We ran r2SCAN+D3(BJ) on a sheet of W2ReS3Se3 (Cm) (1 layer) and found that its mean nearest-neighbour (NN) spacing is 2.426 Å, its z_max − z_min of the atomic positions is 3.412 Å, its a-axis length is 3.306 Å and its unit-cell parameter b is 16.75 Å.

We ran r²SCAN on a (0 0 1)-oriented surface of La2In (Pnma) (4.9 Å thick) and found that its electron work function is 3.14 eV.

We ran HSE on a neutral platinum vacancy in Ti2RhPtCu2Al2 (P-4m2) (simulation box of 32 atoms) and found that its average DOS within approximately ±0.4 eV of the Fermi level is 0.462 states/eV per atom.

When fluorine-site chlorine (3-fold site) in BaZrF6 (Cmme) (1 of 24 replaced) is calculated with HSE, the ΔE_sub is 3.02 eV.

When bismuth-site tellurium in Cs2LiBi (Cmcm) (1 of 8 replaced) is calculated with GGA-PBEsol, the ΔE_sub is -0.96 eV.

We ran r²SCAN on a (1 1 0)-oriented surface of Co2V2O7 (C2/m) (9.8 Å thick) and found that its γ_surf is 0.54 J/m^2.

We ran r²SCAN on Ti5NbC2As2 (Amm2) and found that its crystallographic density Dx is 6.056 g/cm3, its mean nearest-neighbour (NN) spacing is 2.226 Å, its a-axis length is 8.176 Å, its unit-cell parameter b is 3.293 Å, its lattice parameter c is 10.31 Å and its Nb–neighbour distance averaged over the 2 closest atoms is 2.157 Å.

When Mg4Zn12S4Te11I (Cm) is calculated with r2SCAN+D3(BJ)-ATM (remark: doubtful), the maximum spin magnetic moment on a single atom is 0.000 μ_B.

When oxygen-site phosphorus in AgBO2 (I-42d) (1 of 16 replaced) is calculated with r²SCAN, the total magnetic moment per cell is 1 μ_B and the maximum spin magnetic moment on a single atom is 0.153 μ_B.

When CdZrBi (P4/nmm) is calculated with GGA-PBEsol, the cell volume per atom is 24.2 Å³ per atom.

We ran HSE on a (10-11)-oriented surface of Zr5C4 (R-3m) (5.7 Å thick) (remark: doubtful: it includes the strain energy of another functional's geometry) and found that its γ_surf is 3.24 J/m^2.

When La4Sn2O (I4/mmm) is calculated with LDA, the average DOS within approximately ±0.2 eV of the Fermi level is 1.111 states/eV per atom.

When neutral interstitial hafnium in BaHfS3 (Cmcm) (30-atom supercell, elemental reference states) is calculated with r²SCAN, the E_form is 0.10 eV.

We ran r²SCAN on strontium-site rubidium in Sr2CoTaO6 (Fm-3m) (1 of 8 replaced) (remark: doubtful: two programs disagree under PBEsol) and found that its total magnetic moment per cell is 17 μ_B.

When a (100)-cut slab of TiAu (~14 Å thick, outermost Au replaced by Ag) is calculated with PBEsol+DMFT, the largest lasting magnetic moment of any d shell in the paramagnetic regime is 0.774 μ_B, the maximum equal-time d-shell moment is 1.824 μ_B and the quasiparticle mass enhancement factor m*/mb is 1.573.

We ran HSE on the (100) surface of NiSnSb (Pmn21) (10.3 Å film) and found that its electron work function is 4.43 eV.

We ran optB88-vdW on a (11-20)-oriented surface of MgSc4AgZn2 (R-3m) (11.9 Å thick) and found that its average DOS within approximately ±0.2 eV of the Fermi level is 1.124 states/eV per atom.

We ran GGA-PBEsol on indium-site gallium (site 2 of 3) in Pt3In2 (P6_3/mmc) (1 of 16 replaced) and found that its average DOS within approximately ±0.4 eV of the Fermi level is 0.215 states/eV per atom.

When tin-site arsenic (site 4 of 6) in AuCuInSn3 (P3m1) (1 of 18 replaced) is calculated with HSE, the ΔE_sub is 0.16 eV.

We ran r²SCAN on the (100) surface of Sr2MnO3Cl (P4/nmm) (7.7 Å film) and found that its maximum spin magnetic moment on a single atom is 3.418 μ_B.

When Hf substituting for Ru in B2 TiRu (Pm-3m) (1 in 16) is calculated with r²SCAN, the ΔE_sub is 3.09 eV.

When PdSeS (P3m1) is calculated with r2SCAN+D3(BJ), the cell volume per atom is 18.4 Å³ per atom.

When NiPtCu12 (P-1) is calculated with HSE12s, the cell volume per atom is 12.2 Å³ per atom.

We ran GGA-PBEsol on ordered Ba0.5Sr0.5Zn (R3m) and found that its a-axis length is 4.525 Å and its lattice parameter c is 23.69 Å.

We ran SevenNet-l3i5 (machine-learned potential) on Pb3CdSeTe3 (Cm) (remark: without LO-TO splitting) and found that its highest-frequency Γ mode without LO–TO splitting is 118 cm-1.

When SrMg5Se6 (C2/m) is calculated with GLLB-SC (remark: doubtful), the average electron effective mass is 0.20 m₀.

We ran GGA-PBEsol on Zr8Ir5RhCo2 (Cm) and found that its cell volume per atom is 17.4 Å³ per atom.

We ran r²SCAN on HfZr2Zn3 (P4/mmm) and found that its a-axis length is 3.305 Å, its lattice parameter c is 9.943 Å, its crystallographic density Dx is 8.517 g/cm3, its mean nearest-neighbour (NN) spacing is 2.854 Å and its closest atom–atom distance is 2.835 Å.

We ran optPBE-vdW on ordered La2Pt3Zn0.5Hg0.5Sn4 (I-42m) and found that its cell volume per atom is 23.9 Å³ per atom.

We ran r²SCAN on O substituting for N in ScZrN (P3m1) (1 in 9) and found that its ΔE_sub is -1.89 eV.

We ran HSE on a (0 1 0)-oriented surface of Cs2AuCdO (P2_1/m) (4.9 Å thick) and found that its IP is 2.95 eV.

When a (1 0 0)-oriented surface of SrBe2PAs (I4mm) (7.4 Å thick) is calculated with r²SCAN (remark: doubtful: the cells may differ in a second way, such as a distortion that only some of them made, so their differences needn't come from the stated change), the IP is 4.53 eV.